DFT results

We ran PBEsol+U on MgCuO2 (space group #67) and found that its density of states within about 0.2 eV of the Fermi energy is 0.248 states/eV per atom.

We ran r²SCAN+SOC on V4Mo3W (space group #69) and found that its atomic volume is 14 Å³/atom.

We ran SevenNet-l3i5 (machine-learned potential) on K3RbCl4F4 (space group #38) and found that its atomic volume is 24 Å³/atom.

We ran TM on K2CdO2 (space group I4/mmm) and found that its calculated band gap is 1.6 eV.

When NbTe2Br2 (space group #2) is calculated with SevenNet-l3i5+D3(BJ) (machine-learned potential) (remark: doubtful: it relaxed to a cell whose proportions differ from the given one's by over 8%), the VRH shear modulus G is 13.70 GPa, the Hill-averaged Young's modulus is 35.31 GPa and the ν (Hill average) is 0.289.

We ran optB88-vdW on BaO3 (space group #41) and found that its atomic volume is 17 Å³/atom.

When AsH (space group #40) is calculated with Hartree-Fock, the calculated Eg^dir is 6.684 eV.

When BaSrCoNiO6 (space group F-43m) is calculated with AM05, the total magnetic moment per atom is 0.4 μB per atom.

When SrOs2O6 (space group #162) is calculated with LDA, the formation energy is -1.8 eV per atom.

When Pt6SiGe3 (space group #12) (ε_[100] = +0.8%, uniaxial) is calculated with PBEsol, the atomic volume is 16 Å³/atom.

When BaScSe2 (space group #166) is calculated with vdW-DF3-opt2, the formation energy is -1.8 eV per atom.

When ZrAuCu4 (space group #216) ((111) biaxial strain, ε = +0.8%) is calculated with PBEsol, the frequency of the lowest Γ-point optical mode (negative values denote imaginary frequencies) is 103.1 cm-1.

We ran PBEsol on Cd2HgZnS4 (space group #115) (remark: doubtful) and found that its one-third of the trace of the high-frequency dielectric tensor is 7.929 and its mean long-wavelength refractive index is 2.816.

When Au2CdSiS3Te (space group #8) is calculated with HSE06, the average distance d_avg from S to the 3 nearest atoms is 2.354 Å.

We ran PBEsol+DMFT on CoRhFeGa (space group #47) and found that its maximum dynamically screened moment of a d shell in the paramagnetic state is 2.705 μB and its maximum equal-time d-shell moment is 2.879 μB.

We ran r2SCAN on ScZrBi (space group #139) and found that its density of states within about 0.2 eV of the Fermi energy is 1.003 states/eV per atom.

We ran PET-MAD-S 1.6 (machine-learned potential) on Ba2CaNbO6 (space group C2/m) (-1.5% uniaxial strain along [100]) and found that its atomic volume is 15 Å³/atom.

When Zr2S (space group Cmcm) is calculated with PBEsol, the calculated band gap is 0.0 eV.

We ran PBEsol on RbK2P (space group #225) (remark: doubtful) and found that its total (electronic + ionic) dielectric constant is 19.

When BaLaBS4 (space group #12) is calculated with DD-RSH-CAM+SOC, the calculated band gap is 3.5 eV.

When MgHgTe2 (space group #115) (+1% biaxial strain in (001), no Poisson relaxation) is calculated with B3LYP+SOC, the frequency of the lowest Γ-point optical mode (negative values denote imaginary frequencies) is 37.14 cm-1.

We ran HSE06 on CdGa2Se4 (space group #111) and found that its calculated Eg^dir is 2.014 eV. In experiments on CdGa2Se4 (I-4), the smallest direct gap is 2.43 eV (optical absorption).

When CdGaAsSe (space group R3m) is calculated with PET-OMat-S+D3(BJ) (machine-learned potential), the atomic volume is 26 Å³/atom.

When CsNaSn2O3 (space group #5) is calculated with TM, the calculated band gap is 1.7 eV.

When RuAlCl6 (space group #166) (ε_[0001] = -1%, uniaxial) is calculated with HSE06 (remark: not the ground state), the calculated band gap is 2.2 eV.

We ran vdW-DF3-opt1 on YScCu2Ga2 (space group P-3m1) (at 3 GPa) and found that its density of states within about 0.2 eV of the Fermi energy is 0.490 states/eV per atom.

We ran ωB97X on BeO2 (space group #205) and found that its atomic volume is 7 Å³/atom.

We ran AM05 on TaSiGe (space group #153) and found that its density of states within about 0.2 eV of the Fermi energy is 0.353 states/eV per atom.

We ran PBEsol on LaTiAs2 (space group #166) and found that its Debye temperature ΘD from the average sound velocity is 331.5 K.

We ran r2SCAN on Cd5S3SeTe (space group #44) and found that its electron band mass is 0.12 mₑ.

We ran r2SCAN on InGa3AsP3 (space group #160) and found that its atomic volume is 22 Å³/atom.

When LaInF6 (space group #225) (+2% biaxial strain in (001), no Poisson relaxation) is calculated with vdW-DF3-opt1, the strain energy per atom is 10.11 meV per atom and the ⟨σ∥⟩ (tension positive) is 3.633 GPa.